Simulation summary

| Compound | System | Functional | Remark | ICOHP_avg,before of retained Si–C back bonds for surface Si that ends up bonded to 1 added H [eV] | Mean ICOHP of the intact Si–C back bonds after modification, for surface Si bonded to 1 added H [eV] |
|---|---|---|---|---|---|
| 4H-SiC(000-1) surface with every top C atom bearing one H, once 2.0 H/nm² have been adsorbed | 0.98 nm² cell | r2SCAN+rVV10 | a rebuilt layer, which a real surface needn't reach; from a provisional projection; on the hexagonally stacked one of this polytype's two terraces | -7.27 | -7.02 |